anatase (titanium dioxide), (Y_Ti + Y_Ti) complex, charge -1, spin 1/2, about C1 symmetry
functional: r²SCAN on HSE06 geometries
net spin on all the O atoms: 1.05 electrons
net spin on all the Ti atoms: -0.05 electrons
net spin on all the Y atoms: 0.00 electrons

monoclinic zirconia in #14, Sr_Zr, charge -1, spin 1/2, about C1 symmetry
functional: DD-PBE0 on HSE06 geometries
remark: this charge is never the stable one
net spin on all the O atoms: 1.01 electrons
net spin on all the Sr atoms: 0.02 electrons
net spin on all the Zr atoms: -0.03 electrons